First-principles data

## AgAuYSc [F4̄3m]
DFT (r2SCAN) results
bulk modulus: 93 GPa

## Hg₂SiGePAs₃ [P1]
hybrid DFT (HSE06) results
calculated energy gap: 0.44 eV

## GaAuMg₄ [I422]
PET-OMat-S (machine-learned potential) results
lowest zone-center optical phonon frequency (negative if imaginary): 89.07 cm-1

## Cu₂Nb₃ [I4/mmm], at 4 GPa
MS-PBEl results
N(E) within ~0.2 eV of EF: 0.602 states/eV per atom

## Zn4VPN6 [Cm]
MACE-MPA-0 (machine-learned potential) results
bulk modulus: 145 GPa

## LiPtGa2 [Fm-3m]
r2SCAN+rVV10 results
N(E) within ~0.2 eV of EF: 0.222 states/eV per atom
average Fermi velocity: 11.06 10⁵ m/s

## Cs3AuC4N4 [R3c]
HISS+SOC results
calculated energy gap: 5.88 eV

## PdTiZr [Cmcm]
DFT (r2SCAN) results
N(E) within ~0.4 eV of EF: 0.710 states/eV per atom
maximum zone-centre vibrational frequency of the computational cell: 268.3 cm-1
excess enthalpy over a mechanical mixture of I4/mmm Zr₂Pd and I4/mmm Ti₂Pd: 39.29 meV per atom

## Al₂Se₃ [Cc], +2% biaxial strain in the (001) plane
DFT-PBEsol results
lowest zone-center optical phonon frequency (negative if imaginary): 46.96 cm-1
average high-frequency dielectric constant: 6.132
directionally averaged long-wavelength refractive index: 2.476

## SbAl₂B₂As₅ [R3m]
hybrid DFT (HSE06) results
volume: 20.4 Å^3/atom

## InCsSe₂ [I4̄m2], on the lattice of CsInTe2
hybrid DFT (HSE06) results
lowest zone-center optical phonon frequency (negative if imaginary): 20.86 cm-1

## Zr₃MgN [Pmmm], -1.2% uniaxial strain along [100]
PET-OMAD-S (machine-learned potential) results
strain energy: 1.328 meV per atom
tension-positive uniaxial stress: -1.892 GPa

## MgZn [R3̄m]
DFT (r2SCAN) results
mass density: 4.040 g/cm3
avg. NN distance rNN: 2.755 Å
length of lattice vector a: 3.059 Å
c-axis lattice parameter: 27.29 Å
average distance from the Mg site to its 12 nearest neighbors: 3.035 Å

## B1 MgTe, at 2 GPa
hybrid DFT (HSE06) results
calculated energy gap: 1.07 eV
experiment: MgTe (phase not stated) at ambient pressure: band gap = 3.49 eV

## layered NbLiO₂, -2% uniaxial strain along [11-20]
DFT (r2SCAN) results
static dielectric constant ε0: 14.5

## Pd2AgSb [Fm-3m]
GAM results
remark: without LO-TO splitting
highest Γ-point phonon frequency: 171 cm-1